Simulation summary

Calculations on the Cu_Ni defect 1.6 Å beneath the Ni/Si-terminated (010) surface of NiSi (shortest axis b, longest axis c) with rev-vdW-DF2 yield a signed vertical distance of Cu above the clean slab's top atoms of -1.61 Å, a distance of Cu from the ideal lattice position of 0.06 Å, a shortest Cu–Si distance of 2.34 Å, a shortest Cu–Ni distance of 2.58 Å, a net charge on copper (Bader partitioning) of -0.28 e and a largest shift in a host atom's position of 0.14 Å. Calculations on Cu in place of one Co atom 3.0 Å below the Co/Si-terminated CoSi(100) surface with rev-vdW-DF2 yield a signed vertical distance of Cu above the clean slab's top atoms of -2.98 Å, a distance of Cu from the ideal lattice position of 0.09 Å, a shortest Cu–Si distance of 2.40 Å, a shortest Cu–Co distance of 2.61 Å, a net charge on copper (Bader partitioning) of -0.12 e and a largest shift in a host atom's position of 0.20 Å. With rev-vdW-DF2, we obtain for substitutional Cu at a lattice site 0.7 Å below the stepped Ir(211) surface a signed vertical distance of Cu above the clean slab's top atoms of -0.60 Å, a distance of Cu from the ideal lattice position of 0.16 Å, a shortest Cu–Ir distance of 2.64 Å, a net charge on copper (Bader partitioning) of 0.30 e and a largest shift in a host atom's position of 0.08 Å. With rev-vdW-DF2, we obtain for the Al(111) slab with a single Cu-for-Al substitution at 2.4 Å depth a signed vertical distance of Cu above the clean slab's top atoms of -2.41 Å, a distance of Cu from the ideal lattice position of 0.02 Å, a shortest Cu–Al distance of 2.78 Å, a net charge on copper (Bader partitioning) of -0.72 e and a largest shift in a host atom's position of 0.05 Å. Calculations on the Cu_Co defect 1.9 Å beneath the Co/Si-terminated (110) surface of CoSi2 with rev-vdW-DF2 yield a signed vertical distance of Cu above the clean slab's top atoms of -1.92 Å, a distance of Cu from the ideal lattice position of 0.01 Å, a shortest Cu–Si distance of 2.36 Å, a net charge on copper (Bader partitioning) of -0.72 e and a largest shift in a host atom's position of 0.22 Å. Calculations on Cu in place of one Ni atom 3.8 Å below the Si-terminated NiSi2(111) surface with rev-vdW-DF2 yield a signed vertical distance of Cu above the clean slab's top atoms of -3.78 Å, a distance of Cu from the ideal lattice position of 0.03 Å, a shortest Cu–Si distance of 2.40 Å, a net charge on copper (Bader partitioning) of -0.60 e and a largest shift in a host atom's position of 0.08 Å. With rev-vdW-DF2, we obtain for the Ta(110) slab with a single Cu-for-Ta substitution at 2.2 Å depth a signed vertical distance of Cu above the clean slab's top atoms of -2.40 Å, a distance of Cu from the ideal lattice position of 0.15 Å, a shortest Cu–Ta distance of 2.75 Å, a net charge on copper (Bader partitioning) of -0.64 e and a largest shift in a host atom's position of 0.14 Å. Calculations on the Cu_Al defect 4.4 Å beneath the Al/Ir-terminated (110) surface of IrAl with rev-vdW-DF2 yield a signed vertical distance of Cu above the clean slab's top atoms of -4.43 Å, a distance of Cu from the ideal lattice position of 0.04 Å, a shortest Cu–Ir distance of 2.59 Å, a shortest Cu–Al distance of 2.96 Å, a net charge on copper (Bader partitioning) of 0.23 e and a largest shift in a host atom's position of 0.06 Å. With rev-vdW-DF2, we obtain for Cu in place of one Mo atom 2.1 Å below the Mo(110) surface a signed vertical distance of Cu above the clean slab's top atoms of -2.18 Å, a distance of Cu from the ideal lattice position of 0.05 Å, a shortest Cu–Mo distance of 2.72 Å, a net charge on copper (Bader partitioning) of -0.31 e and a largest shift in a host atom's position of 0.13 Å. Calculations on Cu substituted for one Mo atom 4.6 Å beneath the Mo/Si-terminated tetragonal MoSi2(110) surface with rev-vdW-DF2 yield a signed vertical distance of Cu above the clean slab's top atoms of -4.42 Å, a distance of Cu from the ideal lattice position of 0.14 Å, a shortest Cu–Si distance of 2.58 Å, a shortest Cu–Mo distance of 3.10 Å, a net charge on copper (Bader partitioning) of -0.03 e and a largest shift in a host atom's position of 0.07 Å. Calculations on Cu in place of one Co atom in the top plane of the ferromagnetic Co(0001) surface with rev-vdW-DF2 yield a signed vertical distance of Cu above the clean slab's top atoms of 0.18 Å, a distance of Cu from the ideal lattice position of 0.18 Å, a shortest Cu–Co distance of 2.49 Å, a net charge on copper (Bader partitioning) of -0.11 e, a change in the slab's magnetic moment of -1.8 μB and a largest shift in a host atom's position of 0.03 Å. Calculations on Cu in place of one Al atom in the top plane of the Al/Co-terminated CoAl(110) surface with rev-vdW-DF2 yield a signed vertical distance of Cu above the clean slab's top atoms of -0.06 Å, a distance of Cu from the ideal lattice position of 0.06 Å, a shortest Cu–Co distance of 2.47 Å, a shortest Cu–Al distance of 2.78 Å, a net charge on copper (Bader partitioning) of -0.16 e and a largest shift in a host atom's position of 0.06 Å.